* Bi2 Ge2 Sr5 in Cmce: r²SCAN+rVV10 avg. Bader vol. (Sr) 22.3 Å^3, avg. Bader vol. (Ge) 43.3 Å^3, avg. Bader vol. (Bi) 56.9 Å^3
* C₁₃H₉ClOS in P2₁: r²SCAN+rVV10 avg. Bader vol. (C) 10.7 Å^3, avg. Bader vol. (H) 6.1 Å^3, avg. Bader vol. (O) 18.6 Å^3, avg. Bader vol. (S) 24.8 Å^3, avg. Bader vol. (Cl) 28.9 Å^3
* Al1 Cu4 Zn5 in C2/m: r2SCAN meta-GGA avg. Bader vol. (Cu) 14.0 Å^3, avg. Bader vol. (Zn) 14.4 Å^3, avg. Bader vol. (Al) 9.2 Å^3
* Mo1 O4 Sr2 in Immm: r²SCAN+U avg. Bader vol. (Sr) 16.8 Å^3, avg. Bader vol. (Mo) 10.0 Å^3, avg. Bader vol. (O) 14.1 Å^3
* Ba1 Ge1 Ir1 Sr1 in R3m: r²SCAN+rVV10 avg. Bader vol. (Ba) 40.4 Å^3, avg. Bader vol. (Sr) 42.5 Å^3, avg. Bader vol. (Ir) 32.1 Å^3, avg. Bader vol. (Ge) 22.9 Å^3
* O9 Se3 Zn1 in Cc: r2SCAN meta-GGA avg. Bader vol. (Zn) 8.9 Å^3, avg. Bader vol. (Se) 11.4 Å^3, avg. Bader vol. (O) 16.7 Å^3
* Ca6 Pd1 Rh2 in Immm: r2SCAN meta-GGA avg. Bader vol. (Ca) 17.9 Å^3, avg. Bader vol. (Rh) 42.4 Å^3, avg. Bader vol. (Pd) 48.8 Å^3
* Pt2 Y3 Zn1 in P4/mmm: r2SCAN meta-GGA avg. Bader vol. (Y) 15.3 Å^3, avg. Bader vol. (Pt) 28.9 Å^3, avg. Bader vol. (Zn) 25.5 Å^3
* Ac3 Cl3 O6 U1 in P6₃/m: r2SCAN meta-GGA avg. Bader vol. (Ac) 21.2 Å^3, avg. Bader vol. (U) 14.3 Å^3, avg. Bader vol. (O) 13.1 Å^3, avg. Bader vol. (Cl) 27.8 Å^3
* BaLa5Zn6 in Cmmm: r2SCAN meta-GGA avg. Bader vol. (Ba) 27.8 Å^3, avg. Bader vol. (La) 26.3 Å^3, avg. Bader vol. (Zn) 28.2 Å^3
* HfTi2C2 in R-3m: r2SCAN meta-GGA avg. Bader vol. (Hf) 11.1 Å^3, avg. Bader vol. (Ti) 13.6 Å^3, avg. Bader vol. (C) 13.8 Å^3
* Zr5TiRu4 in P4/mmm: r2SCAN meta-GGA avg. Bader vol. (Zr) 14.6 Å^3, avg. Bader vol. (Ti) 17.7 Å^3, avg. Bader vol. (Ru) 22.2 Å^3
* In2 Ir3 Mg1 in P4/mmm: r2SCAN meta-GGA avg. Bader vol. (Mg) 4.9 Å^3, avg. Bader vol. (Ir) 21.5 Å^3, avg. Bader vol. (In) 13.5 Å^3
* FeNiSn4 in P4/mcc: r2SCAN meta-GGA avg. Bader vol. (Fe) 13.8 Å^3, avg. Bader vol. (Ni) 13.9 Å^3, avg. Bader vol. (Sn) 21.6 Å^3
* KCrHfS4 in P2/m: r2SCAN meta-GGA avg. Bader vol. (K) 21.8 Å^3, avg. Bader vol. (Cr) 9.9 Å^3, avg. Bader vol. (Hf) 12.0 Å^3, avg. Bader vol. (S) 28.9 Å^3
* Ca4 Cu1 Ga1 in I422: r2SCAN meta-GGA avg. Bader vol. (Ca) 19.3 Å^3, avg. Bader vol. (Cu) 48.4 Å^3, avg. Bader vol. (Ga) 53.1 Å^3
* Co1 Ga2 Ir2 Mg1 Ti2 in P4̄m2: r2SCAN meta-GGA avg. Bader vol. (Mg) 5.2 Å^3, avg. Bader vol. (Ti) 9.8 Å^3, avg. Bader vol. (Co) 12.7 Å^3, avg. Bader vol. (Ir) 24.5 Å^3, avg. Bader vol. (Ga) 13.9 Å^3
* apatite-type Pb₅(PO₄)₃F: r2SCAN meta-GGA avg. Bader vol. (Pb) 21.2 Å^3, avg. Bader vol. (P) 2.9 Å^3, avg. Bader vol. (O) 15.2 Å^3, avg. Bader vol. (F) 17.7 Å^3
* Br6 Ca1 Ge1 Li2 in C2/c: r²SCAN+rVV10 avg. Bader vol. (Li) 3.9 Å^3, avg. Bader vol. (Ca) 13.7 Å^3, avg. Bader vol. (Ge) 18.2 Å^3, avg. Bader vol. (Br) 40.8 Å^3
* Cd1 Np1 O6 Sc1 in P3̄1c: r2SCAN meta-GGA avg. Bader vol. (Cd) 15.0 Å^3, avg. Bader vol. (Sc) 8.5 Å^3, avg. Bader vol. (Np) 13.3 Å^3, avg. Bader vol. (O) 14.1 Å^3
* Bi2 Cs2 Li1 Lu1 in Ibam: r²SCAN+rVV10 avg. Bader vol. (Cs) 43.2 Å^3, avg. Bader vol. (Li) 4.7 Å^3, avg. Bader vol. (Lu) 19.9 Å^3, avg. Bader vol. (Bi) 62.8 Å^3
* FePd4 in I4/m: r2SCAN meta-GGA avg. Bader vol. (Fe) 10.8 Å^3, avg. Bader vol. (Pd) 15.4 Å^3
* Ce1 Cu2 Na2 Se4 in C2/m: r2SCAN meta-GGA avg. Bader vol. (Na) 10.3 Å^3, avg. Bader vol. (Ce) 18.9 Å^3, avg. Bader vol. (Cu) 14.2 Å^3, avg. Bader vol. (Se) 34.1 Å^3
* Na1 O8 Tl3 W2 in P3̄m1: r2SCAN meta-GGA avg. Bader vol. (Na) 8.7 Å^3, avg. Bader vol. (Tl) 28.0 Å^3, avg. Bader vol. (W) 11.3 Å^3, avg. Bader vol. (O) 17.0 Å^3